Computed values

Task: estimate the PBEsol on HSE06 geometries result for an Al–F defect pair (Al_Ga–F_i) in monoclinic IGZO (InGaZnO4) (P2/m) (Ga and Zn ordered in rows, charge +2, spin 3/2, about C1 symmetry, nucleus: F with 1 Al at 1.84 Å and 2 Zn at 2.01 to 2.03 Å, part of the defect, 2.28 Å from the atom with the most spin).
Answer: Voronoi spin population of the atom 0.030 electrons

Q: What does DD-PBE0 on HSE06 geometries give for a C interstitial (C_i) in monoclinic hafnium oxide (charge +3, spin 1/2, about C1 symmetry, nucleus: Hf with 7 O at 2.03 to 2.23 Å and 1 C at 2.62 Å, 2.62 Å from the atom with the most spin) (remark: this charge is never the stable one)?
A: The Voronoi spin population of the atom is 0.006 electrons.

Q: What does r2SCAN+rVV10 give for SiMe3(NHSiMe3) adsorbed on bare α-MoO3(010) (not dissociated, surface concentration 0.77E14 cm-2) (remark: the gap nearly closes, so it's sensitive to the cell and method)?
A: The minimum nonbonded H(ads)···O(surf) distance is 2.54 angstrom.

Task: estimate the DFT (r2SCAN) result for Zn impurity at the (11-23) symmetric tilt boundary with [1-100] tilt axis in hexagonal close-packed Ru (segregation site: most open Ru, boundary area per solute atom = 0.83 nm²) (remark: this method missed its lab check).
Answer: impurity segregation energy with respect to the substitutional position in bulk Ru (negative = attractive) -0.92 eV

Q: What does rev-vdW-DF2 give for COOH adsorbed on the Al/Sc-terminated Al3Sc(111) surface?
A: The q_ads (Bader) is -1.32 e, the work function change upon adsorption at one adsorbate per 1.16 nm² is -0.08 eV and the ω_max of the adsorbate (harmonic) is 3573 cm-1.

Q: What does rev-vdW-DF2//r2SCAN+rVV10 give for the reaction O-[C6H15Si]* + MoCl5 → O-MoCl4* + [C6H15Si]Cl at a full inhibitor layer of butyl(dimethylamino)dimethylsilane (bound by SiMe2(nBu)(NMe2) + H* → SiC6H15* + C2H7N; 2.1 per nm²), less one molecule per cell, on a-SiO2 slab with 4.1 surface OH per nm² (in-plane cell area 1.45 nm²) (remark: not checked against measurements; one patch of a glass that a learned potential made; the slab has a lower form)?
A: The apparent barrier (transition state vs. separated reactants) is 1.43 eV, the E_TS − E_IS, with the adsorbed state as initial state (IS) is 2.05 eV, the reaction energy from the separated reactants to the adsorbed products is 0.14 eV and the E(separated products) − E(separated reactants) is 0.21 eV.

Q: What does r2SCAN+rVV10 give for w-Zn0.67Mg0.33O:Ca with Ca at 8.33% of cation sites (zero external stress, random alloy modelled by one Zn28Mg16Ca4O48 SQS, no domain walls) (remark: this method missed its lab check)?
A: The piezoelectric coefficient d33 is 22.7 pm/V, the piezoelectric coefficient d31 is -9.8 pm/V, the piezoelectric coefficient d15 is -11.2 pm/V and the d33,f (clamped film, along c) is 10.00 pm/V.

Task: estimate the HSE06-D3(BJ)//r2SCAN+rVV10 result for the etch step (*Ge)(*GeH)(*Si)Si(OH) + HF(g) + HF(g) → (*Ge)(*GeH)SiF(OH) + *SiH + HF(g) (HF breaking the Si-Si back bond, with a second HF as the proton's relay) on (100) surface of Si0.5Ge0.5 whose dimers each carry OH on silicon and H on germanium, on alternate sides of the row (reacting Si initially bonded to O (1.66 Å), Si (2.36 Å), Ge (2.40 Å) and Ge (2.47 Å), breaking the 2.36 Å bond, cell area 1.22 nm²) (remark: not checked against measurements; one random arrangement of the alloy).
Answer: energy change on co-adsorbing the two unreacted molecules (negative means bound) -1.33 eV, net energy change from isolated reactants to isolated products -0.71 eV, overall reaction energy at the best site identified (reactants and products both separated) -0.86 eV and energy of reaction from infinitely separated reactants to surface-bound products prior to desorption -1.15 eV

Task: estimate the r2SCAN ΔSCF on r2SCAN+rVV10 geometries result for a surface Si atom (bonded to Cl and 2 Si, and to O of the adsorbate; 1.9 Å below the adsorbate-free surface's top heavy atom; one of 2 alike) beside reacted H2O2 (split into H2O (with no bond to the surface) and O (on Si)) on 2×1-reconstructed Si(100) slab with both atoms of every dimer singly Cl-terminated (θ = 0.85 nm⁻²) (remark: other products may be lower).
Answer: E_B(Si 2p3/2) (adsorbate-free surface E_vac = 0, calibrated to one experimental line) 106.60 eV, Si 2p3/2 binding energy shift relative to the substrate peak 1.67 eV, Si 2p3/2 CLS in the initial-state approximation, relative to the substrate peak 1.04 eV and final-state contribution to the Si 2p3/2 core-level shift relative to the substrate peak 0.63 eV

Q: What does rev-vdW-DF2 give for the reaction Al(N(CH3)2)(Cp)* → Al(Cp)* + N(CH3)2* on Al-terminated γ-TiAl(110) (remark: this method missed its lab check)?
A: The transition-state energy relative to the adsorbed reactant is 0.93 eV.

Q: What does DD-RSH-CAM give for interstitial Ti in GaAl7N8 (Cm) (an ordered alloy) (remark: a lower state may be missing; less sure for a partly filled d or f shell; this method missed its lab check)?
A: The (+1/0) thermodynamic transition level above the valence band edge is 4.80 eV, the (+1/0) thermodynamic transition level below the conduction band edge is 1.19 eV, the (0/−2) thermodynamic transition level above the valence band edge is 5.58 eV and the (0/−2) thermodynamic transition level below the conduction band edge is 0.41 eV.

Task: estimate the detailed balance with unit sticking on r2SCAN+rVV10//rev-vdW-DF2 result for MoOBr3 adsorbed on Mo/Si-terminated tetragonal MoSi2(110) (remark: the same calculation in rev-vdW-DF2 missed its lab check on binding energies).
Answer: log10 k_des (s⁻¹) at 200 °C -33.4, log10 k_des (s⁻¹) at 300 °C -24.3 and log10 k_des (s⁻¹) at 400 °C -17.8

Q: What does HSE06 on r2SCAN geometries give for a Zn atom (bonded to 3 O; to 4 O without the defect; 2.89 Å from the defect) at interstitial H (charge +1; as a hydroxyl; nearest metals Zn at 2.4 Å, Zn at 2.5 Å, Zn at 2.6 Å, Zn at 2.8 Å and Zn at 2.9 Å) in amorphous In-Ga-Zn oxide (In:Ga:Zn = 1:3:6) (remark: such values missed their lab check; a learned potential made the glass; includes a lasting rearrangement of the glass)?
A: The ⁶⁷Zn quadrupolar coupling constant C_Q is 55.2 MHz.

Q: What does rev-vdW-DF2 give for RhCl(PF3)2(ads) on Rh(211) (remark: this method missed its lab check on binding energies; a bond is so stretched that an adsorbate may be little more than its pieces; some starts fell apart, so it may be short-lived)?
A: The G_ads (harmonic), 10 Pa, 200 °C is -2.86 eV, the G_ads (harmonic), 10 Pa, 300 °C is -2.59 eV and the G_ads (harmonic), 10 Pa, 400 °C is -2.31 eV.

Task: estimate the scalar-relativistic LDA result for an isolated system of one neutral phosphorus atom and one neutral iodine atom (state: lowest found, energy reference: free atoms) (remark: not checked against measurements).
Answer: interaction potential at an internuclear distance of 0.25 Å 8351.4 eV, interaction potential at an internuclear distance of 0.3 Å 5572.6 eV, interaction potential at an internuclear distance of 0.35 Å 3820.1 eV, interaction potential at an internuclear distance of 0.4 Å 2680.2 eV, interaction potential at an internuclear distance of 0.45 Å 1942.9 eV and interaction potential at an internuclear distance of 0.5 Å 1451.5 eV

Task: estimate the DFT (r2SCAN) result for the (20-23) twin boundary in WC-type TaN (remark: not checked against measurements).
Answer: bulk cleavage energy on the grain boundary planes 6.56 J m⁻²

Q: What does optB88-vdW//rev-vdW-DF2 give for the surface reaction NHNH_ads → NHN_ads + H_ads on single-crystal Mo(321) (remark: not checked against measurements)?
A: The ΔE of reaction with adsorbates at infinite separation is -0.46 eV.

Task: estimate the ωB97M-V/SMD//B3LYP-D4 result for Ge-Si bond breaking by HF2⁻(aq) in SiGe modeled as a Ge(OH)2F-SiH3 cluster (3 additional explicit water molecules, 1 M etchant, associative mechanism) (remark: this method missed its lab check).
Answer: relative electronic energy of the pre-reactive complex (separated reactants set to zero) -49.8 kJ/mol, electronic energy of the first saddle point (Ge–F bond making with H transfer) relative to the separated-reactant asymptote -37.4 kJ/mol, relative electronic energy of the first intermediate (adduct, separated reactants = 0) -60.3 kJ/mol, electronic energy of the second transition state relative to the separated reactants (Ge-F forms and H transfer) -12.3 kJ/mol, electronic energy of the second intermediate (adduct) relative to the isolated reactants -49.4 kJ/mol and relative electronic energy of TS3 (Ge-Si scission, separated reactants set to zero) 89.7 kJ/mol

Q: What does harmonic transition-state theory on r2SCAN+rVV10//rev-vdW-DF2 give for the decomposition of adsorbed SiCl3N(C(CH3)(NCH(CH3)2))(CH(CH3)2) to adsorbed N,N'-diisopropylacetamidinate and adsorbed SiCl3 on the silicon-terminated (111) surface of NiSi2 (iPr-amd: N,N'-diisopropylacetamidinate) (remark: the same calculation in rev-vdW-DF2 missed its lab check on barriers; the saddle is mainly another motion than the bond's breaking)?
A: The log10(k_rev/s⁻¹) at 300 °C, per site at unit coverages is -8.1 and the log₁₀ of the surface reaction probability per collision from the gas phase at 300 °C is -10.7.

Task: estimate the r2SCAN + transition-state theory with r2SCAN vibrations result for orthorhombic lutetium monosilicide (LuSi) (Cmcm) (0.2 atomic percent excess lutetium) (remark: this method missed its lab check on diffusion in compounds; a lower path may exist).
Answer: E_a(D_f.u., ∥ b, 300 °C) for net transport of whole formula units, non-tracer 4.70 eV, base-10 logarithm of the formula-unit diffusion coefficient for net, non-tracer transport along [010], in cm²/s, at 100 °C -64.1, base-10 logarithm of the formula-unit diffusion coefficient for net, non-tracer transport along [010], in cm²/s, at 300 °C -41.9, base-10 logarithm of the formula-unit diffusion coefficient for net, non-tracer transport along [010], in cm²/s, at 400 °C -35.7, frequency factor of the diffusion coefficient for net transport of entire formula units in the b direction (not tracer diffusion) 0.3 cm²/s and diffusional activation volume, net transport of stoichiometric formula units rather than tracer, b direction 1.45 atomic volumes

Task: estimate the r2SCAN+SOC + a Boltzmann size-effect model result for CsCl-type ruthenium monosilicide (Pm-3m) (monocrystalline, zero surface specularity, mean over crystallographic orientations) (remark: not checked against measurements; its bulk resistivity comes from a calculation that missed its lab check).
Answer: resistivity of a 5 nm wide square wire at 295 K 39.6 μΩ-cm, resistivity of a 10 nm wide square wire at 295 K 22.5 μΩ-cm, resistivity of a 20 nm wide square wire at 295 K 13.6 μΩ-cm and resistivity of a 50 nm wide square wire at 295 K 8.16 μΩ-cm

Task: estimate the DFT (r2SCAN) result for wurtzite-structure AlN containing 8.33 at.% strontium and 8.33 at.% zirconium relative to total cations (relaxed lattice parameters and positions (zero stress), one Al40Sr4Zr4N48 SQS, no configurational averaging) (remark: the same calculation in r2SCAN+rVV10 missed its lab check).
Answer: electromechanical coupling factor kt² 6.1 %

Q: What does HSE06 on r2SCAN geometries give for an In atom (neighbours O at 2.08, 2.09, 2.22 and 2.27 Å; nearest metal Zn at 2.97 Å; 1.92 Å from the defect) with the most spin in its sphere at an O vacancy holding one H (charge 0; as H on metal; the missing O was bonded to 1 In and 3 Zn; nearest metals In at 1.9 Å, Zn at 1.9 Å, In at 2.4 Å, In at 2.6 Å and Zn at 3.2 Å) in amorphous In-Zn oxide (In:Zn = 1:2) (remark: not checked against measurements; a learned potential made the glass; it may ionize in a larger cell; this method's Ga and In couplings were 30 to 70% too small in two measured radicals; the isotropic part lacks core polarization; this form is never the stable one in HSE06)?
A: The ¹¹⁵In isotropic hyperfine coupling constant is 1998 MHz, the ¹¹⁵In hyperfine coupling tensor principal component (smallest in magnitude) is 1942 MHz, the ¹¹⁵In hyperfine coupling tensor principal component (intermediate in magnitude) is 1950 MHz and the principal value of A(¹¹⁵In) with the largest magnitude is 2102 MHz.

Task: estimate the HSE06 on r2SCAN+rVV10 geometries result for polar orthorhombic (Pca21) Hf0.5Zr0.5O2 with N on 3.12% of the anion sites and compensating vacancies on 1.56% of the O sites (relaxed lattice parameters and positions (zero stress), one Hf16Zr16O61N2 SQS, no configurational averaging) (remark: not checked against measurements).
Answer: calculated electronic band gap (counting any defect levels) 4.65 eV